Computed values

pristine molybdenum (110) substrate, surface Mo atom (bonded to 10 Mo, and to C and Ru of the adsorbate; 0.1 Å above the adsorbate-free surface's top heavy atom; one of 2 alike) beside the adsorbed product of the step Ru(dmbd)(CO)3 → Ru(dmbd)(CO)2* + CO* (dmbd = 2,3-dimethylbutadiene), adsorbate coverage of 0.89 per nm²; RPBE ΔSCF on r2SCAN+rVV10 geometries (remark: its lab check passed, but had no case like this; the product may have lower forms); Fermi-referenced Mo 3d5/2 XPS binding energy calibrated to a single measured peak: 227.87 eV; molybdenum 3d5/2 core-electron binding energy shift (ΔCEBE) from the same level in the substrate: -0.03 eV